Calculated properties

Compound, Space group, Case, Functional, Remark, Result
SrCaSb, I4/mmm, at 2 GPa, HSE06 hybrid DFT, -, theoretical minimum vertical band gap 0.660 eV
Ti3Sn2S5Se5, P3m1, at 4 GPa, r2SCAN+D3(BJ), -, lowest zone-centre optic mode frequency (negative when imaginary) 22.42 cm⁻¹
silver lithium antimonide Ag₂LiSb, "P6₃/mmc, no. 194", -, r2SCAN meta-GGA, -, volume 20.3 Å³ per atom
SmSb2O4Br, P4/mmm, -, MACE-MPA-0 (machine-learned potential), -, G_VRH 37.37 GPa; VRH Young's modulus 98.29 GPa; second-order elastic constant C11 177.8 GPa; second-order elastic constant C12 94.55 GPa; second-order elastic constant C13 43.99 GPa; second-order elastic constant C33 115.7 GPa
Y2Pd2Ge, Immm, -, GGA-PBEsol, -, polycrystalline longitudinal elastic wave velocity vl 4.451 km s⁻¹; polycrystalline shear wave velocity 2.040 km s⁻¹; elastic Debye temperature θD 252.3 K
Sn3Ge5, Cm, +1% biaxial strain in the (001) plane, rSCAN, -, theoretical bandgap 0.00 eV
intermetallic MnRh₂Al₃, "P4/mmm, no. 123", +2% (110) biaxial strain, MACE-MPA-0 (machine-learned potential), without LO-TO splitting, highest Γ-point phonon frequency 325 cm⁻¹
Bi₂ClISe₂, "Cm, no. 8", -, r2SCAN+D3(BJ), -, density ρ 6.186 g cm⁻³; average nearest-neighbor distance 2.919 Å; unit cell dimension a 27.53 Å; b-axis lattice constant 4.161 Å; lattice parameter c 7.154 Å; β angle of the conventional unit cell 104.6 °
barium magnesium sulfide BaMgS₂, "Cmcm, no. 63", -, SOGGA, -, theoretical bandgap 2.04 eV
tantalum niobium cobalt germanide Ta₃NbCo₄Ge₄, "P4̄3m, no. 215", uniaxial strain ∥ [110]: -0.5%, HSE06 hybrid DFT, without LO-TO splitting, highest Γ-point phonon frequency 326 cm⁻¹
Ta3Rh, Fm-3m, -, MS0, -, volume 16.3 Å³ per atom
CsYTe2, P-3m1, -, AM05, -, volume 39.0 Å³ per atom